Simulation summary

clean (111) surface of copper, Sc atom (bonded to H and 11 C, and to Cu of the surface) of intact adsorbed ScCp3, at a coverage of 1.14/nm²
functional: r2SCAN+rVV10
remark: partly dissociated, with a bond stretched by over 18%
length of the Sc–H bond: 2.12 Å
minimum Sc–C bond length: 2.46 Å
distance from Sc to its farthest bonded C neighbor: 2.62 Å
Sc–Cu(surf) bond length: 3.40 Å
vertical position with respect to the top non-H surface atom prior to adsorption: 3.4 Å